First-principles data

Task: estimate the DFT-HSE06 result for AgZnInTe3 (space group P1, #1).
Answer: computed band gap 0.99 eV

Task: estimate the SCAN result for PtPdAgIn (space group Pmmm).
Answer: computed band gap 0.00 eV

Task: estimate the DFT-HSE06 result for BaSrSe2O6 (space group R-3, #148) (+0.5% axial strain in the [1-100] direction).
Answer: computed band gap 5.66 eV

Q: What does GW (G0W0@HSE06) give for CsKH2S2 (space group Pm, #6) ((100) in-plane biaxial strain of +2%, no out-of-plane cell relaxation)?
A: The computed band gap is 5.70 eV.

Task: estimate the WC result for KNa2CdH5 (space group Immm, #71).
Answer: computed band gap 0.82 eV

Q: What does DFT-PBEsol give for moganite (SiO2) (space group C2/c) (-1.5% biaxial strain in the (100) plane)?
A: The computed band gap is 5.76 eV.
In experiments on unstrained SiO2 (amorphous, fused silica), the band gap is 8.9 eV.

Task: estimate the DFT-HSE06 result for Rh3Si (space group P4/mmm, #123).
Answer: computed band gap 0.00 eV

Q: What does DFT-r2SCAN give for Au6P3Te2Se (space group Cm, #8)?
A: The computed band gap is 0.00 eV.

Task: estimate the DFT-PBEsol result for ScZn3 (space group P6_3/mmc, #194).
Answer: computed band gap 0.00 eV

Q: What does DFT-PBEsol give for InMnSn (space group P4/nmm, #129)?
A: The computed band gap is 0.00 eV.

Task: estimate the HSEsol+SOC result for Ti2NbAl3 (space group Cmmm, #65).
Answer: computed band gap 0.00 eV

Q: What does DFT-HSE06 give for AlB2-type ZrB2 (space group P6/mmm) (-0.5% biaxial strain in the (10-10) plane)?
A: The computed band gap is 0.00 eV.